Crystal	Space group	System	Functional	Remark	Result
PtSnTa2Se8	P3m1, #156	neutral Ta-site vacancy (site 1 of 2), supercell of 36 atoms	OFR2	-	electronic density of states near the Fermi level (within about 0.4 eV) 0.358 states/eV per atom
ScRh2NiB	P4/mmm	neutral B vacancy, 30-atom cell, from the pure elements	r2SCAN+rVV10	doubtful: it includes the strain energy of another functional's geometry	formation energy E_f 1.3 eV
AgP2F12	P-1, #2	free-standing 2D crystal, 2 ML	rVV10	-	work function φ 9.6 eV
full-Heusler MnCo2Al	-	As substitutional on Al, 1-in-8 replacement	r²SCAN	-	substitution energy 0.0 eV
ordered Cd0.75Zn0.25S0.25Te0.75	R3m, #160	-	HSE12	-	calculated band-gap energy 1.4 eV
(001)-oriented YbNiGa surface	Pnma, #62	slab thickness = 11.0 Å	HSE06	-	calculated band-gap energy 0.0 eV
ordered ReSe0.5Te1.5	P-1, #2	-	SevenNet-0+D3(BJ) (machine-learned potential)	-	incompressibility 44 GPa
TiW2Mn	F-43m, #216	-	MACE-MPA-0 (machine-learned potential)	-	isotropic shear modulus μ (Hill approximation) 101.2 GPa; modulus of elasticity (Hill average) 268.3 GPa; elastic stiffness constant C11 419.8 GPa; elastic stiffness constant C12 173.0 GPa; elastic stiffness constant C44 88.69 GPa; Poisson's ratio (Voigt–Reuss–Hill average) 0.325
HfCoAs	Pnma	-	optB86b-vdW	-	electronic density of states near the Fermi level (within about 0.4 eV) 0.446 states/eV per atom
HfSn4SSe9	Cm	sheet, 1 layer	r2SCAN+D3(BJ)-ATM+SOC	doubtful: it includes the strain energy of another functional's geometry	ΔEf -0.6 eV atom⁻¹
VTeSe4	P-1	sheet, 1 layer	r2SCAN+rVV10	doubtful: it includes the strain energy of another functional's geometry	ΔEf -0.3 eV atom⁻¹
double perovskite MgLa2GeO6	-	Li substitutional on Ge, 1-in-4 replacement	HLE16	-	net magnetic moment of the simulation cell (spin only) 2.999 μB; maximum site-projected spin moment 0.451 μB